Computed values

VCrAsP (P3m1), at 1.5 GPa by DFT-PBEsol => a 3.094 Å, unit-cell parameter c 6.316 Å, ρ 6.624 g cm⁻³, mean NN distance 2.344 Å, average of the 6 shortest interatomic distances from the Cr site 2.361 Å